Relaxed structures from a DFT study of these cases:
- N on Si's site with added H near the interface of Si3N4 on Si(001)
- N on Si's site near the interface of Si3N4 on Si(001)

They can include metastable forms and reference structures, such as a clean host or a free molecule. Learned potentials proposed many of the starting structures, and made any amorphous part.

A periodic cell (H18N73Si162, net moment 1 μB), relaxed in r2SCAN:
253
Lattice="11.5491 0 0 0 11.5491 0 0.5542 0.4135 28.1478" pbc="T T T"
H 7.214 2.539 0.025
N 6.868 3.505 0.078
N 11.401 5.006 0.109
Si 6.566 8.936 0.051
N 6.558 10.624 0.13
H 0.105 5.969 0.294
N 4.049 3.91 0.482
N 4.159 0.209 0.577
Si 9.713 0.441 0.808
Si 9.917 4.534 0.989
Si 9.72 8.454 0.974
Si 2.487 3.441 1.159
Si 2.55 11.502 1.241
Si 5.642 3.775 1.259
Si 2.822 7.709 1.337
Si 5.645 11.397 1.422
Si 5.218 7.823 1.567
Si 9.955 2.341 2.238
Si 2.13 5.645 2.349
Si 9.762 6.372 2.379
Si 5.882 5.801 2.543
Si 9.631 10.187 2.493
Si 5.981 1.87 2.639
Si 2.161 9.621 2.582
Si 2.263 1.779 2.716
Si 5.716 9.671 2.953
Si 0.181 6.024 3.689
Si 0.195 2.117 3.796
Si 8.045 2.102 3.781
Si 7.88 6.035 3.798
Si 0.097 9.858 3.778
Si 3.954 5.76 3.915
Si 7.831 9.829 3.973
Si 4.109 1.865 4.116
Si 3.83 9.717 4.235
Si 7.923 4.049 5.123
Si 0.177 4.082 5.103
Si 0.167 7.884 5.129
Si 0.161 0.199 5.21
Si 7.932 0.198 5.323
Si 4.043 3.897 5.304
Si 7.863 7.882 5.273
Si 3.934 7.701 5.352
Si 3.939 11.598 5.592
Si 2.059 3.993 6.549
Si 9.822 4.014 6.506
Si 6.014 4.015 6.565
Si 1.985 7.834 6.637
Si 5.927 7.836 6.613
Si 9.839 7.834 6.57
Si 5.996 0.157 6.713
Si 9.896 11.633 6.718
Si 1.909 0.11 6.808
Si 9.823 2.128 7.927
Si 2.049 5.893 7.934
Si 9.806 5.905 7.912
Si 2.023 2.137 7.993
Si 5.972 2.135 7.986
Si 5.961 5.922 7.958
Si 5.962 9.742 8.002
Si 1.722 9.649 8.14
Si 10.113 9.627 8.109
N 11.688 9.311 9.041
Si 7.911 2.145 9.312
Si 3.998 2.155 9.292
Si 7.887 5.947 9.3
Si 3.996 5.96 9.273
Si 11.705 5.964 9.293
Si 7.982 9.721 9.341
Si 3.894 9.766 9.311
Si 11.685 2.246 9.358
Si 11.706 8.037 10.383
Si 4.006 0.186 10.588
Si 7.904 0.177 10.591
Si 11.733 0.352 10.683
Si 3.994 4.08 10.669
Si 7.878 4.07 10.703
Si 7.859 7.821 10.732
Si 4.006 7.855 10.688
Si 11.715 4.145 10.751
Si 5.953 0.224 11.899
Si 2.114 0.265 11.965
Si 5.911 4.097 12.028
Si 2.034 7.941 11.973
Si 9.857 7.884 11.964
Si 9.803 11.706 11.957
Si 2.11 4.126 12.086
Si 9.794 4.108 12.077
Si 5.907 7.842 12.088
Si 5.886 2.136 13.293
Si 9.815 2.098 13.258
Si 9.804 9.787 13.321
Si 2.061 9.895 13.295
Si 5.973 9.883 13.264
Si 2.152 2.159 13.359
Si 5.878 5.933 13.539
Si 2.096 6.022 13.518
Si 9.837 6.001 13.51
Si 7.856 2.05 14.515
Si 4.035 10.043 14.546
Si 11.731 2.051 14.588
Si 7.869 9.76 14.652
Si 11.707 9.804 14.694
Si 4.037 2.223 14.783
Si 7.832 5.897 14.866
Si 11.758 5.962 14.953
Si 4.001 5.981 15.06
Si 7.856 11.744 15.903
Si 7.883 3.786 16.05
Si 4.115 8.251 15.958
Si 11.643 11.747 16.009
Si 4.011 0.301 16.107
Si 11.722 3.826 16.081
Si 7.773 7.894 16.127
Si 11.838 8.004 16.229
Si 3.996 3.843 16.549
H 9.61 9.809 17.134
Si 9.684 0.699 17.276
Si 9.803 3.181 17.269
Si 9.74 8.319 17.299
Si 5.906 8.552 17.449
Si 2.357 8.695 17.389
Si 6.031 11.724 17.367
Si 1.993 11.803 17.389
Si 6.182 3.256 17.626
Si 1.814 3.332 17.72
N 6.077 10.156 18.163
N 2.112 10.263 18.252
N 6.283 1.578 18.434
N 1.632 1.659 18.469
N 2.773 7.448 18.543
N 5.655 7.397 18.727
H 6.389 6.696 18.799
N 9.816 4.014 18.866
N 6.662 4.356 18.941
N 1.346 4.54 18.937
H 11.589 7.194 18.899
H 6.809 10.118 18.884
N 4.029 5.113 19.436
Si 4.185 6.848 19.403
N 11.136 9.898 19.435
Si 9.931 11.163 19.394
Si 1.36 7.345 19.538
Si 9.827 8.719 19.611
Si 8.238 4.079 19.665
Si 11.342 4.259 19.756
Si 1.249 10.161 19.787
Si 0.792 1.379 20.04
N 8.755 10.083 20.122
N 10.678 0.88 20.213
Si 6.425 1.697 20.201
Si 5.382 4.315 20.186
Si 2.481 4.904 20.263
H 10.057 1.662 20.39
N 1.64 8.745 20.549
N 7.837 2.625 20.6
N 5.118 2.716 20.695
N 0.516 2.934 20.652
N 1.753 6.344 20.815
N 1.6 11.547 20.801
H 4.01 10.259 20.867
N 9.305 7.763 20.984
H 6.139 8.672 21.028
N 8.404 5.051 21.086
N 4.166 7.183 21.183
N 10.963 5.071 21.271
N 6.002 0.567 21.492
Si 2.588 7.736 21.528
H 6.529 5.803 21.611
Si 8.359 9.219 21.599
N 5.791 5.112 21.668
Si 9.606 6.152 21.685
N 6.632 9.222 21.731
N 3.099 4.384 21.813
N 3.997 10.401 21.88
Si 11.259 3.487 22.042
Si 8.312 3.586 21.987
Si 4.899 1.801 22.149
Si 4.294 5.712 22.216
Si 2.662 11.48 22.226
Si 5.711 10.577 22.284
N 3.183 1.581 22.357
N 9.795 2.771 22.375
H 11.599 8.756 22.488
Si 2.516 3.111 22.834
H 11.032 11.559 22.803
N 11.314 7.962 23.051
N 2.418 8.077 23.116
N 0.831 3.041 23.216
N 8.973 9.534 23.233
N 9.294 6.41 23.422
N 8.001 3.8 23.701
N 5.45 2.028 23.814
Si 9.824 8.077 23.833
N 2.107 10.839 23.804
N 10.899 11.515 23.814
N 8.232 0.936 23.858
Si 9.115 2.407 23.897
N 4.226 5.943 23.925
Si 1.113 7.426 23.936
N 6.061 10.818 23.998
N 1.367 5.784 24.103
H 4.444 7.916 24.237
Si 9.236 11.072 24.182
Si 2.677 9.247 24.316
Si 6.596 0.876 24.444
N 3.091 3.524 24.376
H 0.603 5.273 24.538
Si 8.394 5.314 24.482
N 4.311 8.817 24.689
Si 11.994 2.741 24.84
Si 2.833 5.196 24.756
Si 0.807 11.534 24.776
N 7.047 6.289 24.894
Si 5.5 5.629 25.028
N 10.287 2.506 25.067
Si 4.473 2.785 25.07
N 1.414 8.432 25.328
Si 5.566 9.763 25.283
N 1.3 1.48 25.535
N 10.104 8.387 25.557
N 5.248 4.125 25.799
N 11.951 4.076 25.91
N 8.814 10.825 25.859
N 9.105 4.86 26.022
N 11.894 10.708 26.15
N 6.583 0.997 26.19
N 3.932 1.72 26.316
Si 10.31 3.708 26.255
N 6.989 8.826 26.288
Si 11.671 9.029 26.265
Si 8.825 9.212 26.359
N 2.823 5.319 26.5
Si 6.774 7.061 26.454
N 4.756 10.569 26.52
N 5.199 6.503 26.583
Si 2.313 1.705 26.943
Si 5.043 0.622 27.003
H 4.048 10.024 26.992
Si 8.005 11.925 27.036
Si 4.454 5.042 27.086
Si 1.421 4.56 27.172
H 10.27 3.231 27.635
Si 8.579 5.059 27.695
N 7.791 6.563 27.703
Si 12.002 11.066 27.83
N 9.037 1.313 27.908
N 2.064 3.165 27.949
N 11.607 9.237 28.032
N 2.043 11.869 27.996
H 8.389 7.289 28.086
H 3 8.307 28.053
N 8.847 8.986 28.068

A periodic cell (H18N73Si162, net moment 1 μB), relaxed in r2SCAN:
253
Lattice="11.5491 0 0 0 11.5491 0 0.5542 0.4135 28.1478" pbc="T T T"
N 6.886 3.53 0.038
Si 6.58 8.948 0.048
N 11.42 5.025 0.103
N 6.572 10.637 0.124
H 0.136 5.984 0.292
N 4.069 3.936 0.484
N 4.179 0.224 0.581
Si 9.732 0.455 0.806
Si 9.939 4.559 0.989
Si 9.735 8.468 0.976
Si 2.505 3.459 1.159
Si 5.678 3.801 1.235
Si 2.568 11.519 1.244
Si 2.845 7.724 1.342
Si 5.67 11.415 1.419
Si 5.242 7.832 1.563
Si 9.985 2.364 2.231
Si 2.151 5.666 2.362
Si 9.792 6.392 2.388
Si 5.928 5.816 2.543
Si 9.654 10.202 2.495
Si 6.032 1.908 2.601
Si 2.186 9.638 2.585
Si 2.286 1.801 2.718
Si 5.751 9.68 2.943
Si 0.202 6.061 3.72
Si 0.215 2.14 3.805
Si 8.079 2.136 3.772
Si 7.924 6.072 3.826
Si 0.121 9.881 3.782
Si 3.994 5.765 3.899
Si 7.859 9.845 3.98
Si 4.17 1.933 4.063
Si 3.867 9.735 4.223
Si 0.188 4.107 5.118
Si 7.942 4.074 5.134
Si 0.185 0.215 5.218
Si 0.193 7.934 5.169
Si 7.97 0.226 5.304
Si 4.05 3.924 5.319
Si 3.994 7.701 5.316
Si 7.936 7.924 5.322
Si 4.044 0.117 5.495
Si 9.836 4.054 6.526
Si 2.055 4.033 6.581
Si 6.025 4.031 6.572
Si 5.968 7.841 6.608
Si 2.061 7.851 6.606
Si 9.902 0.113 6.73
Si 2.045 0.214 6.678
Si 6.044 0.184 6.697
Si 9.908 7.926 6.686
Si 9.811 2.148 7.923
Si 9.807 5.943 7.939
Si 2.209 9.778 7.897
Si 2.023 2.144 7.993
Si 5.975 2.145 7.988
Si 2.04 5.949 7.961
Si 5.964 5.933 7.966
Si 6.031 9.755 7.971
Si 10.019 9.762 8.286
Si 3.995 2.15 9.293
Si 7.903 2.144 9.324
Si 3.994 5.964 9.281
Si 7.878 5.955 9.32
Si 11.687 6.048 9.33
Si 4.073 9.777 9.29
Si 11.664 2.029 9.35
Si 7.911 9.737 9.374
N 11.27 9.751 9.649
Si 11.567 11.383 10.492
Si 3.981 0.173 10.581
Si 7.84 0.183 10.62
Si 11.575 8.152 10.565
Si 3.977 4.072 10.669
Si 7.863 4.066 10.711
Si 11.694 4.07 10.709
Si 3.976 7.863 10.681
Si 7.819 7.82 10.757
Si 1.994 11.658 11.839
Si 5.897 0.224 11.927
Si 5.891 4.085 12.032
Si 2.005 7.928 11.995
Si 9.757 11.646 11.956
Si 2.072 4.077 12.064
Si 9.787 4.075 12.073
Si 5.861 7.829 12.103
Si 9.764 7.825 12.075
Si 9.798 2.055 13.236
Si 2.067 2.054 13.255
Si 5.851 2.128 13.304
Si 2.044 9.861 13.323
Si 5.942 9.87 13.278
Si 9.743 9.761 13.37
Si 5.846 5.914 13.546
Si 2.061 5.977 13.505
Si 9.791 5.936 13.555
Si 7.836 2.015 14.503
Si 11.703 2.014 14.575
Si 4.013 10.024 14.566
Si 3.959 2.166 14.73
Si 7.821 9.738 14.688
Si 11.674 9.778 14.705
Si 7.789 5.856 14.891
Si 11.735 5.933 14.959
Si 3.963 5.948 15.052
Si 7.829 11.727 15.917
Si 7.864 3.745 16.05
Si 4.089 8.219 15.959
Si 11.62 11.722 16.013
Si 3.985 0.285 16.11
Si 11.71 3.793 16.07
Si 7.747 7.861 16.144
Si 11.817 7.977 16.237
Si 3.952 3.8 16.512
H 9.591 9.787 17.125
Si 9.665 0.682 17.279
Si 9.79 3.158 17.264
Si 9.72 8.299 17.304
Si 2.338 8.677 17.392
Si 6.005 11.709 17.372
Si 1.972 11.787 17.39
Si 5.881 8.529 17.45
Si 6.161 3.222 17.618
Si 1.796 3.313 17.716
N 6.045 10.137 18.161
N 2.098 10.247 18.253
N 6.263 1.558 18.441
N 1.616 1.643 18.47
N 2.756 7.435 18.547
N 5.639 7.381 18.732
H 6.372 6.679 18.799
N 9.806 3.999 18.858
N 6.646 4.334 18.927
N 1.335 4.529 18.93
H 11.572 7.184 18.91
H 6.773 10.099 18.885
N 4.015 5.098 19.428
Si 4.168 6.832 19.403
N 11.126 9.892 19.437
Si 9.922 11.158 19.399
Si 1.345 7.333 19.546
Si 9.817 8.715 19.61
Si 8.226 4.068 19.656
Si 11.331 4.248 19.749
Si 1.24 10.15 19.791
Si 0.784 1.369 20.043
N 8.744 10.079 20.122
N 10.67 0.873 20.219
Si 6.417 1.688 20.204
Si 5.37 4.303 20.177
Si 2.47 4.891 20.261
H 10.05 1.654 20.403
N 7.83 2.619 20.599
N 1.628 8.734 20.555
N 5.11 2.707 20.695
N 0.513 2.928 20.651
N 1.746 6.331 20.819
N 1.595 11.538 20.804
H 4.013 10.252 20.869
N 9.3 7.761 20.984
H 6.133 8.661 21.044
N 8.398 5.046 21.074
N 4.157 7.173 21.18
N 10.955 5.066 21.262
N 6.001 0.563 21.497
Si 2.581 7.725 21.53
H 6.524 5.796 21.591
Si 8.356 9.216 21.601
N 5.787 5.105 21.653
Si 9.6 6.149 21.675
N 6.629 9.217 21.74
N 3.097 4.377 21.811
N 3.997 10.397 21.881
Si 11.259 3.488 22.04
Si 8.309 3.585 21.982
Si 4.896 1.797 22.152
Si 4.293 5.705 22.21
Si 2.662 11.475 22.226
Si 5.71 10.574 22.289
N 3.181 1.576 22.361
N 9.794 2.771 22.37
H 11.61 8.761 22.488
Si 2.517 3.109 22.836
H 11.043 11.562 22.803
N 11.322 7.968 23.052
N 2.425 8.076 23.118
N 0.832 3.044 23.215
N 8.978 9.538 23.23
N 9.298 6.415 23.412
N 8.005 3.807 23.698
N 5.455 2.032 23.812
Si 9.831 8.081 23.829
N 2.111 10.838 23.805
N 10.907 11.52 23.813
N 8.237 0.941 23.855
Si 9.119 2.413 23.896
N 4.233 5.942 23.918
Si 1.118 7.428 23.939
N 6.064 10.823 24.001
N 1.372 5.786 24.102
H 4.452 7.922 24.241
Si 9.243 11.078 24.178
Si 2.684 9.247 24.317
Si 6.603 0.881 24.442
N 3.095 3.526 24.376
H 0.61 5.274 24.537
Si 8.403 5.323 24.474
N 4.317 8.822 24.693
Si 12.001 2.743 24.841
Si 2.841 5.2 24.753
Si 0.815 11.538 24.777
N 7.056 6.298 24.887
Si 5.508 5.637 25.022
N 10.292 2.514 25.064
Si 4.481 2.792 25.069
N 1.422 8.434 25.331
Si 5.574 9.77 25.287
N 1.31 1.485 25.536
N 10.113 8.394 25.555
N 5.256 4.133 25.795
N 11.963 4.077 25.913
N 8.826 10.834 25.856
N 9.128 4.884 26.008
N 6.596 1.007 26.188
Si 10.318 3.72 26.249
N 11.905 10.713 26.152
N 3.944 1.727 26.317
N 7 8.837 26.285
Si 11.68 9.035 26.266
Si 6.785 7.073 26.446
Si 8.837 9.222 26.357
N 2.834 5.33 26.496
N 4.767 10.577 26.525
N 5.21 6.514 26.575
Si 2.325 1.714 26.944
Si 5.057 0.632 27.005
H 4.056 10.035 26.997
Si 8.021 11.936 27.032
Si 4.465 5.055 27.082
Si 1.435 4.57 27.17
H 10.26 3.252 27.631
Si 8.605 5.084 27.681
N 7.809 6.582 27.69
Si 12.018 11.074 27.831
N 9.055 1.321 27.906
N 2.083 3.178 27.948
N 11.622 9.245 28.034
N 2.058 11.88 28
H 7.781 2.976 28.133
H 8.401 7.312 28.077
H 3.02 8.319 28.058
N 8.862 9.001 28.068

A periodic cell (H18N73Si162, net moment 1 μB), relaxed in r2SCAN:
253
Lattice="11.5491 0 0 0 11.5491 0 0.5542 0.4135 28.1478" pbc="T T T"
H 7.16 2.557 0.07
N 6.826 3.528 0.125
N 11.378 5.024 0.098
Si 6.539 8.961 0.065
N 6.531 10.65 0.154
H 0.08 5.989 0.28
N 3.996 3.937 0.481
N 4.12 0.222 0.581
Si 9.687 0.46 0.812
Si 9.902 4.553 0.995
Si 9.695 8.477 0.984
Si 2.439 3.47 1.166
Si 5.572 3.81 1.279
Si 2.513 11.527 1.254
Si 2.766 7.755 1.359
Si 5.6 11.424 1.438
Si 5.16 7.878 1.583
Si 9.915 2.362 2.25
Si 2.087 5.687 2.364
Si 9.737 6.402 2.38
Si 5.816 5.851 2.541
Si 9.591 10.216 2.506
Si 2.112 9.663 2.621
Si 2.211 1.808 2.73
Si 5.877 1.907 2.667
Si 5.63 9.716 2.992
Si 7.958 2.171 3.741
Si 0.15 6.092 3.715
Si 0.153 2.148 3.829
Si 7.826 6.067 3.762
Si 11.599 9.916 3.821
Si 3.901 5.823 3.935
Si 7.766 9.869 3.966
Si 4.006 1.853 4.194
Si 3.748 9.774 4.311
Si 0.153 4.141 5.101
Si 7.898 4.102 5.11
Si 7.762 0.286 5.245
Si 7.787 7.896 5.234
Si 0.118 7.955 5.184
Si 11.618 0.24 5.284
Si 4.041 3.939 5.283
Si 3.835 7.752 5.428
Si 3.734 11.604 5.767
Si 2.072 4.131 6.495
Si 9.802 4.099 6.502
Si 9.746 7.871 6.547
Si 9.68 0.222 6.613
Si 6.004 4.036 6.558
Si 5.877 7.834 6.609
Si 5.882 0.167 6.725
Si 1.886 7.954 6.781
Si 1.651 0.293 7.092
Si 9.787 2.209 7.907
Si 9.824 5.973 7.939
Si 9.623 9.792 7.868
Si 5.959 2.154 7.979
Si 2.037 2.375 7.99
Si 2.079 5.942 7.954
Si 5.976 5.927 7.962
Si 5.867 9.723 7.996
N 1.062 10.973 8.588
Si 1.681 9.333 8.757
Si 4.007 2.164 9.298
Si 7.899 2.168 9.307
Si 11.685 2.368 9.313
Si 4.037 5.944 9.3
Si 0.204 5.961 9.318
Si 7.906 5.953 9.306
Si 7.808 9.731 9.33
Si 3.969 9.663 9.418
Si 0.482 0.234 10.134
Si 0.478 7.941 10.526
Si 4.094 0.159 10.571
Si 7.954 0.18 10.556
Si 4.033 4.061 10.695
Si 7.902 4.075 10.711
Si 7.968 7.824 10.723
Si 11.732 4.162 10.785
Si 4.162 7.773 10.788
Si 10.029 11.597 11.653
Si 2.151 0.181 11.847
Si 6.03 0.216 11.895
Si 10.002 7.858 11.935
Si 2.148 4.081 12.103
Si 5.953 4.083 12.051
Si 9.82 4.078 12.09
Si 2.229 7.783 12.131
Si 6.062 7.792 12.146
Si 9.931 1.974 13.103
Si 9.91 9.794 13.223
Si 2.181 2.066 13.295
Si 5.949 2.108 13.295
Si 2.134 9.85 13.27
Si 6.045 9.868 13.259
Si 9.904 5.975 13.508
Si 2.202 5.911 13.622
Si 5.963 5.891 13.586
Si 7.97 1.971 14.435
Si 11.774 2.003 14.545
Si 4.098 10.023 14.538
Si 7.969 9.748 14.6
Si 4.071 2.168 14.75
Si 11.77 9.781 14.659
Si 7.919 5.854 14.885
Si 11.811 5.921 14.972
Si 4.091 5.917 15.121
Si 7.92 11.71 15.879
Si 7.963 3.711 16.006
Si 4.158 8.225 15.953
Si 11.693 11.715 15.987
Si 4.058 0.27 16.107
Si 11.756 3.773 16.061
Si 7.836 7.878 16.101
Si 0.327 7.986 16.214
Si 4.041 3.784 16.543
H 9.654 9.793 17.136
Si 9.737 0.661 17.264
Si 9.851 3.13 17.267
Si 9.784 8.304 17.296
Si 6.087 11.695 17.35
Si 5.954 8.528 17.433
Si 2.393 8.68 17.378
Si 2.03 11.782 17.385
Si 6.234 3.202 17.598
Si 1.844 3.298 17.712
N 6.134 10.13 18.145
N 2.136 10.244 18.248
N 6.337 1.538 18.427
N 1.656 1.633 18.468
N 2.806 7.434 18.533
N 5.692 7.381 18.72
H 6.426 6.683 18.806
N 9.843 3.984 18.856
N 6.693 4.322 18.908
N 1.371 4.512 18.924
H 11.624 7.18 18.877
H 6.864 10.093 18.869
N 4.053 5.1 19.417
Si 4.215 6.836 19.393
N 11.157 9.878 19.442
Si 9.955 11.144 19.39
Si 1.391 7.331 19.525
Si 9.845 8.703 19.612
Si 8.263 4.057 19.653
Si 11.364 4.243 19.749
Si 1.271 10.143 19.783
Si 0.807 1.361 20.038
N 8.771 10.07 20.114
N 10.693 0.864 20.214
Si 6.444 1.676 20.196
Si 5.405 4.292 20.155
Si 2.505 4.888 20.246
H 10.07 1.647 20.379
N 1.668 8.727 20.539
N 7.848 2.614 20.6
N 5.128 2.696 20.669
N 0.527 2.918 20.65
N 1.773 6.324 20.801
N 1.614 11.53 20.798
H 4.012 10.24 20.878
N 9.313 7.754 20.985
H 6.147 8.676 21.021
N 8.418 5.041 21.069
N 4.183 7.165 21.178
N 10.974 5.06 21.262
N 6.011 0.56 21.496
Si 2.602 7.716 21.527
N 5.808 5.088 21.643
H 6.545 5.78 21.59
Si 8.367 9.214 21.595
Si 9.615 6.143 21.682
N 6.64 9.222 21.728
N 3.115 4.365 21.799
N 4.004 10.393 21.888
Si 11.261 3.476 22.035
Si 8.312 3.586 21.983
Si 4.902 1.797 22.138
Si 4.313 5.689 22.201
Si 2.667 11.472 22.227
N 3.186 1.575 22.349
Si 5.717 10.572 22.289
N 9.794 2.771 22.378
H 11.587 8.765 22.499
Si 2.515 3.103 22.825
H 11.017 11.564 22.808
N 11.303 7.964 23.052
N 2.414 8.076 23.112
N 0.829 3.034 23.212
N 8.969 9.534 23.235
N 9.291 6.403 23.424
N 7.995 3.804 23.696
N 5.443 2.03 23.811
Si 9.814 8.076 23.838
N 2.1 10.842 23.805
N 10.889 11.518 23.819
N 8.221 0.939 23.864
Si 9.106 2.409 23.899
N 4.231 5.933 23.908
Si 1.106 7.426 23.93
N 6.054 10.817 24.005
N 1.363 5.783 24.08
H 4.438 7.923 24.237
Si 9.225 11.075 24.19
Si 2.666 9.247 24.316
Si 6.585 0.877 24.448
N 3.085 3.523 24.367
H 0.6 5.27 24.514
Si 8.384 5.314 24.488
Si 2.828 5.196 24.737
N 4.298 8.818 24.697
Si 11.98 2.748 24.837
Si 0.799 11.541 24.777
N 7.041 6.297 24.9
Si 5.493 5.633 25.028
N 10.273 2.509 25.072
Si 4.464 2.788 25.067
N 1.397 8.433 25.325
Si 5.551 9.769 25.292
N 1.285 1.49 25.537
N 10.085 8.394 25.565
N 5.234 4.13 25.802
N 11.929 4.093 25.897
N 8.797 10.834 25.87
N 9.072 4.85 26.04
N 6.561 1.001 26.195
N 11.888 10.714 26.151
N 3.912 1.731 26.318
Si 10.293 3.711 26.262
N 6.967 8.837 26.302
Si 11.655 9.037 26.267
Si 8.806 9.222 26.37
N 2.802 5.328 26.48
Si 6.757 7.071 26.46
N 4.735 10.577 26.525
N 5.181 6.51 26.577
Si 2.292 1.72 26.947
Si 5.017 0.631 27.008
H 4.024 10.031 26.995
Si 7.982 11.94 27.048
Si 4.425 5.053 27.078
Si 1.398 4.577 27.158
H 10.282 3.247 27.648
Si 8.547 5.064 27.715
N 7.767 6.574 27.715
Si 11.977 11.081 27.83
N 9.015 1.337 27.91
N 2.033 3.184 27.948
N 11.579 9.256 28.037
N 2.014 11.889 28.004
H 8.364 7.301 28.1
H 2.937 8.366 28.079
N 8.819 9.005 28.082
